Formula; Symmetry; Theory; Volume [A^3/atom]
trigonal ordered Mg₀.₂₅Cd₀.₇₅Te; P3m1, No. 156; revPBE; 37.5